Compound  Symmetry  Case  Method  Remark  Result  observed
orthorhombic CsC8  Cmmm  -  DFT-r2SCAN  -  bulk modulus K 102 GPa  -
BaZrIr4Al3  P4/mmm  -  DFT-r2SCAN  -  bulk modulus K 110 GPa  -
GeS  P42/n  -  r²SCAN+rVV10  -  bulk modulus K 23 GPa  GeS (alpha-SnS type, Pnma): bulk modulus 40.7 GPa
Ta3Ir12Ge2  Amm2  -  DFT-r2SCAN  -  calculated electronic band gap 0.00 eV  -
monoclinic BiBa3O5  P2_1/c  -  r²SCAN+rVV10  -  magnetic moment 0.00 μB per atom  -
LiGeS2  P-1  -  DFT-HSE06  -  ΔHf -0.79 eV per atom  -
trigonal Gd6O(CO3)6(OH)4  P3  -  DFT-HSE06  -  calculated electronic band gap 6.14 eV  -
tetragonal NiMg2O3  P4/mmm  -  DFT-HSE06  -  calculated electronic band gap 4.99 eV  -
YHf2  P6/mmm  (21-31) surface  DFT-r2SCAN  -  electron work function 3.30 eV  -
cubic TaSnBaTlO6  F-43m  (311)-oriented surface  DFT-r2SCAN  may be polar  surface energy per unit area 1.15 J/m^2  -
tetragonal GaLiSi2N4  I-4  B on the Si site  derived from HSE06, and from the study of a defect (r²SCAN, against HSE06's band edges, with one trapped carrier's self-interaction removed)  -  impurity acceptor level depth, measured from the closest band edge 1.70 eV  -
Mg2Ga2Se5  P-3m1  neutral Se vacancy, Se-rich  r²SCAN+rVV10  -  energy of formation 1.80 eV  -
cubic Nd2Ge2O7  Fd-3m  -  r²SCAN+rVV10  -  D_calc 6.95 g/cm3; E_hull (compound itself excluded from the hull) 54 meV atom⁻¹  Nd2Ge2O7 (phase not stated): density 6.16 g/cm³
hexagonal Al3CuWTa  P6_3mc  -  DFT-r2SCAN  -  ΔHf -0.28 eV per atom  -
NaTa11B4Bi2  Pmmm  -  DFT-r2SCAN  -  magnetic moment 0.00 μB per atom  -
triclinic Mo6La2S9  P-1  -  DFT-r2SCAN  -  ΔHf -1.30 eV per atom  -